rock salt HfN(001), 9.1 Å thick film; DFT-PBEsol; density of states within about 0.2 eV of the Fermi level: 0.437 states/eV per atom
TiAl (space group P-6m2), (11-20) surface, 8.5 Å film; DFT-PBE; density of states within about 0.2 eV of the Fermi level: 0.892 states/eV per atom
Pt2Mo-type VNi2 (space group Immm), (001) surface, 11.1 Å film; DFT (LDA); density of states within about 0.2 eV of the Fermi level: 1.161 states/eV per atom
TaMoN2, thin (10-10)-oriented layer, approx. thickness 7 Å, P instead of the outermost N; DFT-PBEsol; density of states within about 0.2 eV of the Fermi level: 0.583 states/eV per atom
2H-NbSe2, 2D slab, 2L; DFT (LDA); density of states within about 0.2 eV of the Fermi level: 0.854 states/eV per atom
Y3Au2 (space group P4/mbm), (100) surface, 4.0 Å film; DFT (LDA); density of states within about 0.2 eV of the Fermi level: 1.151 states/eV per atom
ordered W0.25Mo0.75(010) (space group Cmmm), 4.4 Å thick film; DFT (LDA) (remark: doubtful); density of states within about 0.2 eV of the Fermi level: 1.071 states/eV per atom
ordered Hf0.5Ti0.5N (space group P4/mmm); DFT-PBEsol; density of states within about 0.2 eV of the Fermi level: 0.400 states/eV per atom; mean Fermi velocity: 7.478 10⁵ m/s
ordered Ta0.5Nb0.5As0.5P0.5 (space group Imm2); DFT-PBEsol; density of states within about 0.2 eV of the Fermi level: 0.170 states/eV per atom; mean Fermi velocity: 3.390 10⁵ m/s
ordered Zr0.25Ti1.75N(010) (space group Amm2), 7.0 Å thick film; revPBE; density of states within about 0.2 eV of the Fermi level: 0.889 states/eV per atom
RuCoSi2(110) (space group P4/mmm), 4.1 Å thick film; optB88-vdW; density of states within about 0.2 eV of the Fermi level: 0.737 states/eV per atom
D022 VAl3(100), 7.5 Å thick film; DFT-PBE; density of states within about 0.2 eV of the Fermi level: 0.612 states/eV per atom; spin polarisation near the Fermi level: -11.82 %; largest spin moment on one atom: 0.977 μB
LaScGe(100) (space group I4/mmm), 6.5 Å thick film; DFT-r2SCAN; density of states within about 0.2 eV of the Fermi level: 1.531 states/eV per atom
FeB-type TiSi(001), 4.9 Å thick film; DFT (LDA); density of states within about 0.2 eV of the Fermi level: 1.181 states/eV per atom
Pt3Cd (space group Pm-3m), (111) surface, 11.5 Å film; DFT-PBEsol; density of states within about 0.2 eV of the Fermi level: 0.995 states/eV per atom
Co2ZrSi2 (space group I4/mmm); optB86b-vdW; density of states within about 0.2 eV of the Fermi level: 0.507 states/eV per atom
HfNi3 (space group R-3m), (0001) surface, 12.7 Å film; DFT-r2SCAN; density of states within about 0.2 eV of the Fermi level: 0.409 states/eV per atom
ordered Hf0.5Ti0.5SSe (space group Pm); RPBE (remark: doubtful); density of states within about 0.2 eV of the Fermi level: 0.112 states/eV per atom
Y2C electride(11-20) (space group R-3m), 5.3 Å thick film; DFT-r2SCAN; density of states within about 0.2 eV of the Fermi level: 0.930 states/eV per atom
hexagonal close-packed Li(0001), 7.6 Å thick film; DFT (LDA); density of states within about 0.2 eV of the Fermi level: 0.539 states/eV per atom
Hf2Pd(110) (space group I4/mmm), 6.9 Å thick film; DFT-r2SCAN; density of states within about 0.2 eV of the Fermi level: 0.978 states/eV per atom
HfPdBi (space group I4mm); DFT-PBEsol; density of states within about 0.2 eV of the Fermi level: 0.482 states/eV per atom; mean Fermi velocity: 5.306 10⁵ m/s
CuSnO2 (space group P4mm), 2D slab, 1-layer-thick film; revPBE+D3(BJ); density of states within about 0.2 eV of the Fermi level: 0.240 states/eV per atom
cubic TiC; WC; density of states within about 0.2 eV of the Fermi level: 0.152 states/eV per atom; mean Fermi velocity: 5.612 10⁵ m/s
Zr3Si(110) (space group P4_2/n), 7.7 Å thick film; r²SCAN+D3(BJ); density of states within about 0.2 eV of the Fermi level: 0.910 states/eV per atom
tetragonal BaFe2As2 (space group I4/mmm), (100) surface, 7.9 Å film; DFT-PBE (remark: doubtful); density of states within about 0.2 eV of the Fermi level: 1.017 states/eV per atom
BaAl4(100) (space group I4/mmm), 9.2 Å thick film; DFT-PBEsol (remark: doubtful); density of states within about 0.2 eV of the Fermi level: 0.476 states/eV per atom
HfTa2C3, thin (001)-oriented layer, ~10 Å slab cut parallel to the {110} planes of the cubic parent structure; WC; density of states within about 0.2 eV of the Fermi level: 0.359 states/eV per atom
SrPd2As2 (space group I4/mmm); optB88-vdW; density of states within about 0.2 eV of the Fermi level: 0.416 states/eV per atom
Au3Zn(111) (space group Pm-3m), 4.6 Å thick film; DFT-PBE (remark: doubtful: the k-mesh, or the interpolation on it, may be too coarse); density of states within about 0.2 eV of the Fermi level: 0.458 states/eV per atom
rutile VO2(100) (space group P4_2/mnm), 11.5 Å thick film; vdW-DF-cx; density of states within about 0.2 eV of the Fermi level: 0.461 states/eV per atom; spin polarisation near the Fermi level: 92.60 %; largest spin moment on one atom: 1.274 μB
TiWGe(10-10) (space group P-62m), 18.2 Å thick film; DFT-PBE; density of states within about 0.2 eV of the Fermi level: 0.784 states/eV per atom